Simulation summary

formula	space group	system	theory	remark	result
YBO$_{2}$Se	Cmc2$_{1}$, No. 36	point defect $\mathrm{S_{O}}$ (next to 2 B), 1 in 12	GGA-PBEsol	-	ΔE$_{sub}$ 4.0 eV
Ga$_{2}$Fe$_{3}$Nb(10$\bar{1}$0) surface	P$\bar{3}$m1, No. 164	10.7 Å film	MACE-MPA-0 (machine-learned potential)	-	surface energy per unit area 2.0 J/m^2
AlHf$_{4}$Ge$_{7}$	C2, No. 5	neutral point defect $\mathrm{Hf_{Al}}$, 48-atom cell, from the pure elements	GGA-PBEsol	-	energy of formation 1.4 eV
TiSiC$_{2}$	P$\bar{4}$m2, No. 115	point defect $\mathrm{B_{C}}$, 1 in 16	optB88-vdW	-	total magnetic moment per cell 1 μ_B; highest spin moment of any atom 0.247 μ_B
Pt$_{3}$ZrMg$_{2}$	P$\bar{3}$m1, No. 164	point defect $\mathrm{In_{Mg}}$ (site 3 of 3), 1 in 12	HSE	doubtful: it includes the strain energy of another functional's geometry	ΔE$_{sub}$ 0.4 eV
NiGe(001) surface	P4/nmm, No. 129	4.8 Å film	PBEsol+DMFT	-	largest long-lived d-shell local moment in the paramagnetic state 0.025 μ_B; maximum equal-time d-shell moment 0.984 μ_B; quasiparticle mass enhancement 1.153
ScHf3Al8	P3m1	Pb substituting for Al (site 3 of 4), 1 in 24	GGA-PBEsol	-	ΔE$_{sub}$ 1.8 eV
InAu$_{4}$(100) surface	I4/m, No. 87	13.2 Å film	HSE	-	average DOS within approximately ±0.2 eV of the Fermi level 0.222 states/eV per atom
Mo$_{3}$TiGe$_{8}$	Pm, No. 6	-	BEEF-vdW	-	average DOS within approximately ±0.4 eV of the Fermi level 0.424 states/eV per atom
Ga$_{3}$Al$_{5}$Rh$_{8}$	P1, No. 1	-	GGA-PBEsol	-	volume per atom 14 Å³ per atom
half-Heusler RhTiSb(110) surface	-	8.6 Å film	HSE	-	E$_{vac}$ − E$_{CBM}$ 3.8 eV
Pt$_{4}$Rh$_{3}$Cr$_{2}$(001) surface	C2/m, No. 12	15.3 Å film	r²SCAN	not the ground state; doubtful	average DOS within approximately ±0.2 eV of the Fermi level 1.103 states/eV per atom; spin polarisation near the Fermi level 35.44 %; highest spin moment of any atom 3.215 μ_B
Pd$_{2}$PtTe$_{6}$(10$\bar{1}$1) surface	R$\bar{3}$, No. 148	11.3 Å film	DFT-LDA	-	average DOS within approximately ±0.2 eV of the Fermi level 0.443 states/eV per atom
Zn$_{2}$MgSe$_{2}$Te	P3m1, No. 156	-	HSE	-	calculated widest gap in the density of states around E$_{F}$ 1.374 eV; calculated highest occupied to lowest unoccupied eigenvalue gap 1.374 eV
Sb$_{6}$S$_{4}$Te$_{5}$	Cm, No. 8	2D sheet, 1 layer	r2SCAN+D3(BJ)	-	energy of cleavage 0.3 J/m^2
Al$_{12}$Mo	Im$\bar{3}$, No. 204	point defect $\mathrm{Nb_{Mo}}$, 1 in 4	vdW-DF2	doubtful	average DOS within approximately ±0.4 eV of the Fermi level 0.369 states/eV per atom